Calculated properties

1. Ru9Co [P-6m2]: DFT-PBEsol magnetization M 0.13 Bohr magnetons per atom
2. UNi₂P₂O₁₀ [P1̄]: DFT-PBEsol (remark: without LO-TO splitting) highest-frequency Γ mode without LO–TO splitting 1048 1/cm
3. NiGe₂ (nickel digermanide) [Cmce], -2% biaxial strain parallel to (010): DFT (r2SCAN) (remark: doubtful) elastic strain energy 8.862 meV atom⁻¹
4. TaNbS2Te2 [P3m1]: r2SCAN-L DOS within ~0.4 eV of E_F 0.743 states/eV per atom
5. TiPt2S2Se4 [P3m1]: RPA@r2SCAN formation enthalpy -0.71 eV per atom
6. HfCr₃C₂N₂ [R3̄m]: DFT (r2SCAN) (remark: not the ground state; doubtful) compression modulus 239 GPa
7. SnGe₃O₈ [C2/m], uniaxially strained by -1% along [100]: PET-OMAD-S+D3(BJ) (machine-learned potential) mean atomic volume 9.9 A^3/atom
8. Sr₂CdO₂I₂ [C2/m]: DFT-PBEsol polycrystalline shear wave velocity 1.729 km/s, θ_D^el 196.2 K
9. Cd2Bi2O7 [C2/m]: SevenNet-0 (machine-learned potential) mean atomic volume 17.8 A^3/atom
10. Mn₇Pd₉ [I4/mmm], at a pressure of 12 GPa: DFT (r2SCAN) (remark: not the ground state) a 8.165 Å, cell parameter along the c axis 6.738 Å, D_calc 9.923 g/cm³, mean nearest-neighbor separation 2.597 Å, shortest Pd–X distance (X in the first shell) 2.569 Å, first-shell Pd bond distance (max.) 3.153 Å
11. rutile vanadium dioxide [P4₂/mnm], uniaxially strained by +3% along [110]: hybrid DFT (HSE06) magnetization M 0.33 Bohr magnetons per atom
12. Rb₂TiBr₄I₂ [C2/m]: M08-HX computed minimum vertical band gap 5.119 eV
13. Ta2TiNb12 [I4/m]: PET-MAD-S 1.6 (machine-learned potential) mean atomic volume 18.2 A^3/atom
14. YPd₂Mg₃ [P6/mmm]: r2SCAN+rVV10 DOS within ~0.2 eV of E_F 0.545 states/eV per atom
15. TaF₅ (tantalum pentafluoride) [P4/n], lattice fixed to that of VF₅: rev-vdW-DF2 (remark: doubtful) hole effective mass (harmonic mean over directions) 7.899 m_e
16. Ti7Mn2 [C2/m], -0.8% biaxial strain in the (001) plane: OFR2 DOS within ~0.2 eV of E_F 0.973 states/eV per atom, elastic strain energy 1.422 meV atom⁻¹, mean biaxial stress (tension positive) -2.123 GPa